FeMnSe3 [P21/m] / AM05 / net spin moment: 0.81 μB per atom
triclinic C₄H₆Cl₁₀Si₄ [P-1], at 4 GPa / r²SCAN+D3(BJ) / calculated smallest valence-to-conduction band gap at the same k-point: 5.593 eV
tetragonal Ga₂CuAuLa [P4/nmm], -0.5% biaxial strain in the (001) plane / r2SCAN meta-GGA / mean density of states in a window of roughly ±0.2 eV centred on EF: 0.532 states/eV per atom / direction-averaged in-plane stress σip (positive for tension): -0.712 GPa
hexagonal SnInCu₆ [P-6m2] / PET-OMAD-S (machine-learned potential) (remark: without LO-TO splitting) / maximum zone-center phonon frequency (no LO-TO splitting): 217 cm⁻¹
orthorhombic InAg₂AsS₄ [Aem2] / mBEEF (remark: doubtful) / reciprocal of the direction-averaged inverse hole effective mass: 2.018 m0
orthorhombic MoV₂S₈ [Cmm2], at 1.5 GPa / DFT-LDA / mean density of states in a window of roughly ±0.4 eV centred on EF: 0.384 states/eV per atom
trigonal Pb₃Ge₃S₂Se₄ [P-3m1] / DFT (PBEsol) / lowest zone-center optical phonon frequency (negative if imaginary): -58.56 cm⁻¹
AgCu3 [P4/nmm] / r2SCAN meta-GGA / average volume per atom: 13.0 Å³ per atom